Simulation summary

Within r2SCAN, monoclinic PdAg3Br2Cl6 in C2/m is found to have an on-site magnetic moment m_Br of 0.06 Bohr magnetons. Within r2SCAN+rVV10, 3R-MoSeS in R3m is found to have a main component Vzz of the EFG tensor at Mo of -7.13 ×10²¹ V/m², a (Vxx − Vyy)/Vzz at the Mo site of 0.00, an unsigned quadrupole coupling constant (QCC) of Mo of 3.79 MHz, a maximum molybdenum nuclear quadrupole resonance (NQR) frequency of 1.14 MHz, a main component Vzz of the EFG tensor at Se of -11.2 ×10²¹ V/m² and a (Vxx − Vyy)/Vzz at the Se site of 0.00. orthorhombic SnRu2P in Pmmn was studied in r2SCAN, where its unscreened intraband plasma energy equals 3.56 eV, its minimum unscreened plasma energy over polarizations equals 3.22 eV, its lowest plasmon energy equals 20.74 eV, its opaque-surface solar absorptance α_sol equals 49 %, its T_lum (film thickness 10 nm) equals 33 % and its hyperbolic bandwidth equals 0.00 eV. Within r2SCAN, tetragonal CuTa4Si in I422 is found to have a ΔHf of -0.37 eV per atom. orthorhombic Ni3W in Pmmn was studied in r2SCAN (remark: metallic, and in good metals electrons carry most of the heat), where its K/μ equals 2.57, its longitudinal sound velocity vL equals 5.66 km/s, its vt equals 2.87 km/s, its average sound speed v_avg equals 3.21 km/s, its Debye temperature (ΘD) equals 423 K and its minimal lattice thermal conductivity (k_min) equals 1.2 W/(m K). tetragonal Ni5MnP in P4/mmm was studied in r2SCAN, where its on-site magnetic moment m_Mn equals 3.68 Bohr magnetons. monoclinic Cs3Pb2C3O9I in C2/m was studied in HSE06, where its computed VBM–CBM gap equals 4.38 eV. monoclinic UCe2Rb3S6 in C2/m was studied in r2SCAN+rVV10 shifted to the HSE06 gap, where its n (λ = 589 nm, E at 34° to b) equals 1.94, its refractive index at 589 nm in a direction 33° from the a axis equals 2.07 and its 589 nm index of refraction with vibration direction nearly normal to (001) equals 2.12. tetragonal Ag3Pd4Mg in I4/mmm was studied in r2SCAN, where its avg. Bader vol. (Mg) equals 5.5 Å³, its avg. Bader vol. (Pd) equals 18.2 Å³ and its avg. Bader vol. (Ag) equals 16.3 Å³. cubic ordered BaMg0.5Zn0.5 in Fm-3m was studied in r2SCAN, where its density of states at the Fermi level equals 0.73 per eV per atom. tetragonal RhNiScSi2 in I-4m2 was studied in r2SCAN, where its optical absorption per unit volume of a small spherical particle in water between 400 and 700 nm equals 20 μm²/μm³ and its optical absorption per unit volume of a small spherical particle in water between 700 and 1350 nm equals 5.1 μm²/μm³. monoclinic YSe2O6 in P2_1/c was studied in HSE06, where its max abs(m) in O atomic spheres equals 0.18 Bohr magnetons.